Computed values

Q: What does LAK give for oxygen vacancy in TiN(111)/a-HfO2/TiN(111) stack (+5.2 O/nm²) (amorphous HfO2 region, 9.4 Å away from the last atomic plane of the electrode at interface 1, bonded to 4×Hf, 8.6×10¹³ cm⁻²) (remark: one site in one model; unstable Bader basins)?
A: The number of Bader electrons that the electrode gains from the defect is 0.06.